DFT results

[rMS-RPBEl] Al6AsN5 (space group P31m) (remark: doubtful: it includes the strain energy of another functional's geometry): energy of mixing from AlN and AlAs in the P63mc structure = 165.7 meV/atom